Simulation summary

## (11-20) ordered ZnS<sub>0.5</sub>Se<sub>0.5</sub> surface in #156, film 9.6 angstroms in thickness
DFT (LDA) results
mean distance to the closest neighbouring atom: 2.293 Å
vertical distance between the film's topmost and bottommost nuclei: 8.252 Å
minimum atomic pair distance r<sub>min</sub>: 2.207 Å

## (11-20) silicon carbide surface in #187, film 10.8 angstroms in thickness
DFT-PBE results
mean distance to the closest neighbouring atom: 1.715 Å
vertical distance between the film's topmost and bottommost nuclei: 9.572 Å
minimum atomic pair distance r<sub>min</sub>: 1.365 Å

## (1 1 0) ordered Zr<sub>0.5</sub>Ti<sub>0.5</sub>N surface in #123, film 4.5 angstroms in thickness
DFT-PBE results
mean distance to the closest neighbouring atom: 2.120 Å
vertical distance between the film's topmost and bottommost nuclei: 2.259 Å
minimum atomic pair distance r<sub>min</sub>: 2.067 Å

## Ag in Fm-3m, (110) surface, 4.4 Å film
DFT-PBE results
mean distance to the closest neighbouring atom: 2.857 Å
vertical distance between the film's topmost and bottommost nuclei: 2.831 Å
minimum atomic pair distance r<sub>min</sub>: 2.831 Å

## (1 0 0) Fe<sub>2</sub>Ge<sub>2</sub>La surface in #139, film 8.2 angstroms in thickness
DFT-PBEsol results
remark: doubtful
mean distance to the closest neighbouring atom: 2.420 Å
vertical distance between the film's topmost and bottommost nuclei: 6.768 Å
minimum atomic pair distance r<sub>min</sub>: 2.289 Å

## (0 1 0) ordered HgSe<sub>0.5</sub>Te<sub>0.5</sub> surface in #26, film 7.7 angstroms in thickness
DFT-PBEsol results
mean distance to the closest neighbouring atom: 2.674 Å
vertical distance between the film's topmost and bottommost nuclei: 5.577 Å
minimum atomic pair distance r<sub>min</sub>: 2.656 Å

## (0 1 0) ordered Hf<sub>0.5</sub>Ti<sub>0.5</sub>Si<sub>2</sub> surface in #38, film 5.4 angstroms in thickness
DFT-PBEsol results
mean distance to the closest neighbouring atom: 2.505 Å
vertical distance between the film's topmost and bottommost nuclei: 3.838 Å
minimum atomic pair distance r<sub>min</sub>: 2.374 Å

## (1 1 0) CdHgNaSc surface in #99, film 4.9 angstroms in thickness
DFT-PBEsol results
mean distance to the closest neighbouring atom: 2.925 Å
vertical distance between the film's topmost and bottommost nuclei: 4.172 Å
minimum atomic pair distance r<sub>min</sub>: 2.835 Å